First-principles data

When Sn4P3S [Pm-3m] is calculated with r2SCAN meta-GGA, the α²F-weighted log-average phonon energy from r2SCAN is 17.0 meV, the λ_L (clean limit, r2SCAN) is 43 nm, the clean-limit coherence length (r2SCAN) is 92 nm, the Fermi-surface variation of the superconducting energy gap Δ calculated with r2SCAN is 31 % and the λ⟨ω²⟩ (r2SCAN) is 302 meV². We ran r2SCAN meta-GGA on Pb6TlS7 [R-3] and found that its α²F-weighted log-average phonon energy from r2SCAN is 9.4 meV, its λ_L (clean limit, r2SCAN) is 118 nm, its clean-limit coherence length (r2SCAN) is 44 nm, its Fermi-surface variation of the superconducting energy gap Δ calculated with r2SCAN is 26 % and its λ⟨ω²⟩ (r2SCAN) is 132 meV². When AlB2-type ScB2 is calculated with r2SCAN meta-GGA, the α²F-weighted log-average phonon energy from r2SCAN is 53.5 meV, the λ_L (clean limit, r2SCAN) is 41 nm, the clean-limit coherence length (r2SCAN) is 6556 nm and the λ⟨ω²⟩ (r2SCAN) is 1171 meV². When Mo2TiScC4 [P-3m1] is calculated with r2SCAN meta-GGA, the α²F-weighted log-average phonon energy from r2SCAN is 32.9 meV, the λ_L (clean limit, r2SCAN) is 96 nm, the clean-limit coherence length (r2SCAN) is 3 nm, the Fermi-surface variation of the superconducting energy gap Δ calculated with r2SCAN is 22 % and the λ⟨ω²⟩ (r2SCAN) is 2732 meV². We ran r2SCAN meta-GGA on Al2Ba2GeSi [P-6m2] and found that its α²F-weighted log-average phonon energy from r2SCAN is 7.0 meV, its λ_L (clean limit, r2SCAN) is 91 nm, its clean-limit coherence length (r2SCAN) is 29 nm, its Fermi-surface variation of the superconducting energy gap Δ calculated with r2SCAN is 26 % and its λ⟨ω²⟩ (r2SCAN) is 179 meV². We ran r2SCAN meta-GGA on PbTlSc6C2 [Fm-3m] and found that its α²F-weighted log-average phonon energy from r2SCAN is 30.3 meV and its λ_ep⟨(ħω)²⟩ is 179 meV². When HgPt5Si [P4/mmm] is calculated with r2SCAN meta-GGA, the α²F-weighted log-average phonon energy from r2SCAN is 9.5 meV, the λ_L (clean limit, r2SCAN) is 42 nm, the clean-limit coherence length (r2SCAN) is 926 nm and the λ_ep⟨(ħω)²⟩ is 81 meV². We ran r2SCAN meta-GGA on ReMo2Hf3Ge3 [Amm2] and found that its α²F-weighted log-average phonon energy from r2SCAN is 13.4 meV, its λ_L (clean limit, r2SCAN) is 112 nm, its clean-limit coherence length (r2SCAN) is 13 nm, its Fermi-surface variation of the superconducting energy gap Δ calculated with r2SCAN is 65 % and its λ⟨ω²⟩ (r2SCAN) is 265 meV². We ran r2SCAN meta-GGA on Tc2TaZr [Fm-3m] and found that its α²F-weighted log-average phonon energy from r2SCAN is 20.9 meV, its λ_L (clean limit, r2SCAN) is 37 nm, its clean-limit coherence length (r2SCAN) is 730 nm, its Fermi-surface variation of the superconducting energy gap Δ calculated with r2SCAN is 90 % and its λ_ep⟨(ħω)²⟩ is 219 meV². We ran r2SCAN meta-GGA on Al3Mo2B10 [P6/mmm] and found that its α²F-weighted log-average phonon energy from r2SCAN is 27.4 meV, its λ_L (clean limit, r2SCAN) is 55 nm, its clean-limit coherence length (r2SCAN) is 38 nm, its Fermi-surface variation of the superconducting energy gap Δ calculated with r2SCAN is 58 % and its λ⟨ω²⟩ (r2SCAN) is 1459 meV². We ran r2SCAN meta-GGA on AlSc3N [Pm-3m] and found that its α²F-weighted log-average phonon energy from r2SCAN is 30.1 meV and its λ⟨ω²⟩ (r2SCAN) is 221 meV². We ran r2SCAN meta-GGA on MoSc2B6 [P6/mmm] and found that its α²F-weighted log-average phonon energy from r2SCAN is 25.0 meV and its λ⟨ω²⟩ (r2SCAN) is 394 meV².